CsAg3Hg2SnAs4Te2Se10 (C2) by r2SCAN+rVV10 -> Young's modulus 23 GPa
BrDyI3In (P21/c) by r2SCAN+rVV10 -> Young's modulus 16 GPa